Simulation summary

[r²SCAN] Ca2Cu3AgP4 (space group P-4m2): colour parameter L* = 65, color coordinate a* = -1, CIELAB b* = -4, CIELAB chroma C* = 4
[r²SCAN] Mn6FeRu (space group Cmmm): partial DOS of Mn 3d states at EF per eV and Mn atom = 0.28, partial DOS of Fe 3d states at EF per eV and Fe atom = 0.29, partial DOS of Ru 4d states at EF per eV and Ru atom = 0.19
[r²SCAN] In5GaF8 (space group I-4): me* = 0.65 m0
[HSE06] Cu3ScTe4 (space group P-43m): theoretical band gap = 0.0 eV